Computed values

- monoclinic HfO2, (Va_O + Mg_Hf) complex, charge +1, spin 1/2, on the O site with 3 Hf at a mean 2.08 Å, about C1 symmetry, nucleus: O with 3 Hf at 2.04 to 2.17 Å, 2.58 Å from the atom with the most spin: HSE06 hybrid DFT (remark: this charge is never the stable one; the sign means little, as η is near 1) CQ(¹⁷O) 1.52 MHz, electric field gradient asymmetry parameter 0.93
- transition state of the gas-phase oxidative addition Pt(CH3)2(cod) + H2 → PtH2(CH3)2(cod), singlet path; cod: 1,5-cyclooctadiene: ωB97X-D3(BJ) d(H–H) of the breaking bond 1.10 Å, Mayer bond order of the breaking H-H bond 0.43, Pt-H distance (shorter forming bond) 1.65 Å, Pt-H Mayer bond order (shorter forming bond) 0.54, Pt-H distance (longer forming bond) 1.67 Å, Pt-H Mayer bond order (longer forming bond) 0.48
- Al(CH2CHCH2)(N(CH3)2)* → Al(CH2CHCH2)* + N(CH3)2* on Al/Rh-terminated RhAl(110): rev-vdW-DF2 (remark: this method puts whole depositions too far uphill) ΔE_rxn (species adsorbed separately) 0.65 eV
- α-cristobalite SiO2(101) with 4.9 single silanols per nm², reaction O-WF5* + H2O → O-WF4(OH)* + HF (co-reactant's ligand exchange; following O-H* + WF6 → O-WF5* + HF; the grafted W is bonded to one O of the surface), 1.63 nm² cell: transition-state theory on RPBE//r2SCAN+rVV10 (remark: r2SCAN+rVV10 missed its lab check on barriers) log10 of the rate coefficient in s⁻¹ for crossing the barrier out of the adsorbed state at 300 °C 0.1, log10 of the rate coefficient in s⁻¹ for crossing the barrier out of the adsorbed state at 400 °C 1.6
- initially clean asymmetric-dimer Si(100)-p(2×2) with H added to a coverage of 10.2 × 10¹⁴ atoms/cm², recoil ejection of SiH2 from the surface, whole SiH2 group kicked along the outward surface normal, 2 Si–Si bonds to the surface, group's Si atom 1.27 Å below the topmost atom, 1.18 nm² cell, 0 K: r2SCAN meta-GGA (remark: Bader's method divides the host's own bonds unreliably) atoms-in-molecules (AIM) charge on the kicked Si before the impulse 1.20 e, mean partial charge from Bader analysis on the silicon attached to it before momentum transfer 0.03 e
- a-InGaZnO4 (low density, 4.75 g/cc), H on metal at an O vacancy holding one H (charge -1; with two electrons trapped on metals): HSE06 on r2SCAN geometries (remark: such values missed their lab check, which had only other elements; a learned potential made the glass; some sites may ionize in a larger cell; some sites aren't minima in HSE06; some sites include a lasting rearrangement of the glass; most sites are probably less stable than at charge +1) absolute ²H quadrupole coupling constant C_Q, averaged over 24 sites 0.072 MHz, magnitude of the ²H NQCC C_Q, lowest of 24 sites 0.047 MHz, unsigned quadrupolar coupling C_Q of the ²H nucleus, greatest value among 24 sites 0.101 MHz, 1σ dispersion in the magnitude of C_Q (e²qQ/h) for ²H over 24 sites 0.013 MHz, size of the quadrupole coupling C_Q of ²H (mean over the 5 sites where it's bonded to 1 Ga) 0.075 MHz, size of the quadrupole coupling C_Q of ²H (mean over the 6 sites where it's bonded to 1 Ga and 1 Zn) 0.078 MHz
- CaMgSi2O6 in the amorphous state, reaction Si-O + H2O → Si-OH + H-O of one molecule with one Si-O bond, for one 1.61 Å Si–O bond chosen for a low-energy transition state, attacked Si bonded to 4 O, leaving O bonded to 1 Si and 3 Ca at 94°, 105° and 136° to that bond: r2SCAN+rVV10 (remark: not checked against measurements; a learned potential made the glass; other bonds change too; the search is unsure in glasses with a metal) energy of the unreacted molecule adjacent to the bond vs. the isolated molecule and guest-free glass -0.82 eV
- bare Co(0001) surface, Cl atom (bonded to 3 Co of the surface) of reacted HCl (split into Cl (on Co) and H (on Co)), adsorption density 1.19 nm⁻²: r2SCAN on r2SCAN+rVV10 geometries (remark: other products may be lower) ground-state q_Bader(Cl) -0.54 e, Bader atomic charge q(Cl) in the core-hole final state, hole charge counted -0.05 e, Bader electrons gained by the adsorbate upon core-hole creation (overestimates the charge transfer) 0.50